formula & space group & case & theory & computed band gap [eV] & experiment \\
\hline
B6P2AsSb3 & P3m1 & -2.4% biaxial strain in the (10-10) plane, other dimensions held & hybrid DFT (HSE06) & 0.29 & - \\
GaN & P42/mnm & at 8 GPa & DFT (PBEsol) & 2.14 & GaN (wurtzite, P63mc) at ambient pressure: band gap 3.39 eV (298 K) \\
CuZn2Ga intermetallic & Pmm2 & - & HSE12s & 0.00 & - \\
sodium lutetium bismuth oxide (NaLuBi2O6) & R3 & - & hybrid DFT (HSE06) & 1.74 & - \\